Experimentally, CdBr2 (R-3m) has a density of 5192 kg/m³, or 5.192 g/cm³ (298 K).
Task: estimate the r2SCAN+rVV10 result for trigonal cadmium dibromide [P3m1].
Answer: cell length a 3.980 Å, lattice parameter c 18.85 Å, mass density 5.244 g cm⁻³ and ⟨dNN⟩ 2.781 Å

Q: What does PET-OMat-S (machine-learned potential) give for cubic Zr₂NiAg [Fm-3m]?
A: The lowest zone-center optical phonon frequency (negative if imaginary) is 58.99 1/cm.

Task: estimate the r²SCAN result for monoclinic Cs₂KInCl₄ [P2/m].
Answer: highest Γ-point phonon frequency of the simulation cell 144.8 1/cm

Task: estimate the HSE06 result for cubic PtCuAl₂ [Fm-3m].
Answer: density of states within about 0.2 eV of the Fermi energy 0.172 states/eV per atom and mean Fermi velocity ⟨vF⟩ 14.27 10⁵ m/s